DFT results

[r2SCAN ΔSCF on r2SCAN+rVV10 geometries] α-cristobalite SiO2 (101) with silanol number α_OH = 4.9 nm⁻² (single silanols), C atom (in C8H23HfN4; bonded to 3 H and N; C-N 1.47 Å; one of 2 alike) of the adsorbed product of the step O-Hf(NEtMe)3* + Me2NNH2 → O-Hf(NEtMe)2(NHNMe2)* + HNEtMe (earlier: Hf(NEtMe)4 binds at O-H and loses NEtMe as HNEtMe), coverage 0.61 per nm² (remark: not checked against measurements; the product may have lower forms): core-level C 1s binding-energy shift (relative to C bonded to 3 H and N in gaseous Me2NNH2) = -0.06 eV, initial-state part of the C 1s shift (relative to C bonded to 3 H and N in gaseous Me2NNH2) = 0.87 eV, final-state (screening) part of the C 1s shift (relative to C bonded to 3 H and N in gaseous Me2NNH2) = -0.93 eV
[PBEsol ΔSCF on r2SCAN+rVV10 geometries] Ru(0001) (clean surface), C atom (bonded to H, 2 C and Mo; one of 5 alike) of intact adsorbed Mo(C6H6)2, coverage 0.99 per nm² (remark: not checked against measurements; partly dissociated, with a bond stretched by over 18%; at best metastable, as a reacted form is lower): core-level C 1s binding-energy shift (relative to C bonded to H, 2 C and Mo in gaseous Mo(C6H6)2, after adding the adsorbate-free surface's work function) = -0.24 eV
[r2SCAN ΔSCF on r2SCAN+rVV10 geometries] O-covered Mo(110) (0.50 ML, threefold sites, 2×1), C atom (bonded to 3 H and C; C-C 1.52 Å; one of 2 alike) of intact adsorbed GaEt3, coverage 0.89 per nm² (remark: not checked against measurements; at best metastable, as a reacted form is lower): C 1s core-level shift vs. C bonded to 3 H and C in gaseous TEGa (adsorbate-free surface work function added) = -1.43 eV, initial-state part of the C 1s shift (relative to C bonded to 3 H and C in gaseous GaEt3, after adding the adsorbate-free surface's work function) = 0.70 eV, final-state (screening) part of the C 1s shift (relative to C bonded to 3 H and C in gaseous GaEt3, after adding the adsorbate-free surface's work function) = -2.13 eV
[r2SCAN ΔSCF on r2SCAN+rVV10 geometries] OH-terminated m-HfO2(-111) (terminal OH: 2.3 nm⁻², bridging OH: 2.3 nm⁻²), C atom (bonded to H and 2 C; one of 5 alike) of intact adsorbed benzaldehyde, coverage 0.76 per nm² (remark: not checked against measurements): core-level C 1s binding-energy shift (relative to C bonded to H and 2 C in gaseous benzaldehyde, 1.39 and 1.39 Å from its heavy neighbours) = -0.10 eV, initial-state part of the C 1s shift (relative to C bonded to H and 2 C in gaseous benzaldehyde, 1.39 and 1.39 Å from its heavy neighbours) = 0.95 eV, final-state (screening) part of the C 1s shift (relative to C bonded to H and 2 C in gaseous benzaldehyde, 1.39 and 1.39 Å from its heavy neighbours) = -1.05 eV
[PBEsol ΔSCF on r2SCAN+rVV10 geometries] H/Si(100)-(2×1) (1 ML, one H per dimer atom), C atom (in C5H9O2; bonded to H, O and 2 C) of reacted acetylacetone (enol) (turned into C5H9O2 (with H from the slab, on Si)), coverage 0.85 per nm² (remark: not checked against measurements; other products may be lower): C 1s binding energy shift vs. gas-phase acetylacetone (reference C bonded to O and 2 C, bond lengths to non-H atoms 1.25, 1.43 and 1.50 Å) = -1.91 eV